First-principles data

According to rev-vdW-DF2, W-substitutional Zn in freestanding ML 2H-WSe2 (remark: a lower bound, as the guest's own compounds aren't counted; not checked against measurements) has an E^f[D^0] at the W-rich limit, with hcp Zn as the Zn reservoir of 4.08 eV and an E^f[D^0] at the Se-rich limit, with hcp Zn as the Zn reservoir of 2.60 eV.
At the r²SCAN+rVV10 level, Si on Mo's site in free-standing monolayer 2H-MoS2 (remark: not checked against measurements) shows a formation energy when neutral (from diamond-structure Si and bcc Mo) of 4.18 eV.